r²SCAN predicts that an O atom (bonded to 2 Ga and 1 Zn at 1.80 to 1.92 Å) in non-crystalline InGaZnO$_{4}$ (pristine, quenched model 8) (remark: such values missed their lab check; a learned potential made the glass) has a ¹⁷O C_Q of 4.37 MHz and a η (EFG) of 0.60.